* amorphous Ga-Zn oxide (Ga:Zn = 1:5), O atom (bonded to 3 Zn at 1.90 to 1.94 Å) (the lower in coupling of 2 such), defect-free, quenched sample 1: r²SCAN with semicore states (remark: such values missed their lab check; a learned potential made the glass; the sign means little, as η is near 1) ¹⁷O QCC (C_Q) -2.36 MHz